Calculated properties

At the DFT (r2SCAN) level, CrHf6Si2 [P-62m, #189] (remark: metallic, and in good metals electrons carry most of the heat) shows a B/G ratio of 1.81, a v_l of 4.32 km s⁻¹, a transverse elastic wave velocity v_t of 2.43 km s⁻¹, a mean sound velocity v_m of 2.71 km s⁻¹, a Debye temperature of 302 K and an amorphous limit of the lattice thermal conductivity of 0.72 W m-1 K-1. According to r²SCAN+rVV10, CaNi4Bi12 [Im-3] has a zz component of the Ca electric-field-gradient tensor in its principal axis system of 0.00 ×10²¹ V/m², a zz component of the Ni electric-field-gradient tensor in its principal axis system of -0.61 ×10²¹ V/m², a η_Q(Ni) of 0.00, a modulus of the nickel nuclear quadrupole coupling e²Qq/h of 2.41 MHz, a highest ν_NQR(Ni) of 1.20 MHz and a zz component of the Bi electric-field-gradient tensor in its principal axis system of -22.5 ×10²¹ V/m². At the r²SCAN+rVV10 level, Mo6SrTe6 [P-6, #174] shows an average Bader volume of Sr of 19.9 Å³, an average Bader volume of Mo of 15.3 Å³ and an average Bader volume of Te of 37.6 Å³. At the DFT (r2SCAN) level, In2PdPtSr [P4/nmm, #129] shows a 400–700 nm absorption cross section per volume of a sphere in water in the small-particle limit of 31 μm²/μm³ and a 700–1350 nm absorption cross section per volume of a sphere in water in the small-particle limit of 5.1 μm²/μm³. According to DFT (r2SCAN), Cu2Hf4S [C2/m, #12] has a G of 61.8 GPa, an E of 162 GPa, a Poisson's coefficient ν of 0.31, a mass density of 11.5 g/cm3, a bulk modulus B of 140 GPa and a universal elastic anisotropy (A_U) of 1.0. At the DFT (r2SCAN) level, InIrMgTi [P4mm, #99] shows a 400–700 nm absorption cross section per volume of a sphere in water in the small-particle limit of 9.8 μm²/μm³ and a 700–1350 nm absorption cross section per volume of a sphere in water in the small-particle limit of 3.0 μm²/μm³. According to r²SCAN+U, CrF6Zr [I4/mmm, #139] has a nearest-neighbour bond length d(Zr–F) of 1.99 Å and a nearest-neighbour bond length d(Cr–F) of 2.00 Å. According to DFT (r2SCAN), strontium orthotellurate [P2_1/c, #14] has a B/G ratio of 2.09, a v_l of 5.83 km s⁻¹, a transverse elastic wave velocity v_t of 3.15 km s⁻¹, a mean sound velocity v_m of 3.52 km s⁻¹, a Debye temperature of 426 K and an amorphous limit of the lattice thermal conductivity of 1.1 W m-1 K-1. According to DFT (r2SCAN), B4CaRh4 [P4_2/n, #86] has a zz component of the Ca electric-field-gradient tensor in its principal axis system of 3.25 ×10²¹ V/m², a η_Q(Ca) of 0.00, a modulus of the calcium nuclear quadrupole coupling e²Qq/h of 3.20 MHz, a highest ν_NQR(Ca) of 0.687 MHz, a zz component of the Rh electric-field-gradient tensor in its principal axis system of 5.10 ×10²¹ V/m² and a η_Q(Rh) of 0.57. At the DFT (r2SCAN) level, LiAcIrO5 [C2/c] shows an electron density-of-states effective mass of 2.8 mₑ, an effective density of states in the conduction band at 300 K of 1.1e+20 cm^-3, an energy separation to the next conduction band of the same spin of 0.00 eV, a hole effective mass m_h* of 2.5 mₑ, a m*_DOS,h of 2.5 mₑ and an effective density of states in the valence band at 300 K of 1e+20 cm^-3. According to DFT (r2SCAN), CoP2Zr6 [P-62m, #189] has a bare Drude plasma energy of 3.19 eV, a minimum Drude plasma frequency over polarization directions of 2.30 eV, a lowest-energy plasmon of 17.99 eV, a LSPR quality factor −ε′/ε″ (λ = 633 nm) of 0.02, a solar absorptivity of the opaque material of 42 % and a daylight transmission at 10 nm thickness of 22 %. At the r²SCAN shifted to the HSE06 gap level, AgGeBO4 [I-4] shows a static index of refraction (electronic only) of 1.77, an optical permittivity ε_opt of 3.12, a refractive index at 589 nm of 1.79, a Δn(λ → ∞) of 0.022, a Δn at 589 nm of 0.024 and a V_d of 48.